Computed values

Task: estimate the r2SCAN meta-GGA result for NYZr2 (Cmmm).
Answer: energy of formation -0.95 eV per atom

Q: What does r2SCAN meta-GGA give for BBa2BrO3 (P-3m1)?
A: The energy of formation is -2.96 eV per atom.

Task: estimate the r2SCAN meta-GGA result for Fe8Co2Ga (C2/m).
Answer: energy of formation -0.09 eV per atom

Q: What does r2SCAN meta-GGA give for Al8Cr4Nd (I4/mmm)?
A: The energy of formation is -0.30 eV per atom.